{"formula": "rhombohedral SrUO4", "xc": "B1WC", "calculated smallest direct gap [eV]": 3.789}